First-principles data

Compound & Symmetry & System & Method & Remark & Result \\
\hline
Nb-Co-Al compound Nb$_2$CoAl$_3$ & Cmmm & - & DFT (LDA) & - & magnetization M 0.00 Bohr magnetons per atom \\
C2H6Hg2O6S2 & C2/c & at 1.5 GPa & DFT (LDA) & doubtful & hole eff. mass (directional harmonic avg.) 1.127 mₑ \\
W3Pd2 & I4/mmm & +1% biaxial strain in the (110) plane & TM & - & density of states within about 0.2 eV of the Fermi energy 0.758 states/eV per atom \\
Ir-Co-Ni compound IrCo$_2$Ni$_8$ & C2/m & [010] axis strained by -3%, remaining dimensions unchanged & PET-OMat-S (machine-learned potential) & - & strain energy per atom 8.873 meV atom⁻¹; uniaxial stress (tension positive) -8.684 GPa \\